Formula  Space group  System  Theory  Remark  Result
GeZr2SiO8  No. 35  -  PBE+U  -  hole effective mass mh* harmonically averaged over directions 2.147 mₑ
Sr3HfTi2O9  No. 123  uniaxially strained by -2.4% along [001]  PBEsol  doubtful  hole effective mass mh* harmonically averaged over directions 1.205 mₑ
InAl4P3As2  No. 160  (0001) biaxial strain, ε = +2.4%  PBE  -  hole effective mass mh* harmonically averaged over directions 0.268 mₑ; energy relative to the unstrained structure 12.38 meV/atom; mean in-plane stress (negative in compression) 3.488 GPa
Sc2O3  R-3c  -  MS2  -  hole effective mass mh* harmonically averaged over directions 1.389 mₑ